Q: What does r2SCAN+rVV10 give for orthorhombic Ca6As3O [Cmc2_1, #36]?
A: The ΔH_f is -1.61 eV/atom.

Q: What does r2SCAN+rVV10 give for tetragonal cesium europium iodide (Cs2EuI4) [I4/mmm, #139]?
A: The ΔH_f is -1.79 eV/atom.

Q: What does DFT (r2SCAN) give for rhombohedral Zr3Ag2Al7 intermetallic [R-3m, #166]?
A: The ΔH_f is -0.40 eV/atom.

Task: estimate the r2SCAN+rVV10 result for orthorhombic cesium thallium strontium chloride (CsTl2SrCl5) [Immm, #71].
Answer: ΔH_f -1.96 eV/atom

Q: What does DFT (r2SCAN) give for monoclinic nickel tin telluride (Ni3SnTe5) [P2/m, #10]?
A: The ΔH_f is -0.19 eV/atom.

Q: What does DFT (r2SCAN) give for BaAu11Al [C2/m]?
A: The ΔH_f is -0.30 eV/atom.

Q: What does DFT (r2SCAN) give for monoclinic ZrAuZn3 intermetallic [P2_1/m, #11]?
A: The ΔH_f is -0.32 eV/atom.

Task: estimate the r2SCAN+rVV10 result for monoclinic rubidium cerium scandium selenide (Rb2CeScSe4) [P2/m, #10].
Answer: ΔH_f -1.91 eV/atom

Q: What does DFT (r2SCAN) give for trigonal lithium uranium nitride (Li2UN2) [P-3m1, #164]?
A: The ΔH_f is -1.10 eV/atom.

Task: estimate the DFT (r2SCAN) result for orthorhombic calcium copper scandium sulfide (CaCuScS3) [Pnma, #62].
Answer: ΔH_f -1.81 eV/atom

Task: estimate the DFT (r2SCAN) result for hexagonal Cr2AsSe [P-6m2, #187].
Answer: ΔH_f -0.55 eV/atom

Q: What does r2SCAN+U give for monoclinic CrCa2SbO6 [P2_1/m, #11]?
A: The ΔH_f is -2.61 eV/atom.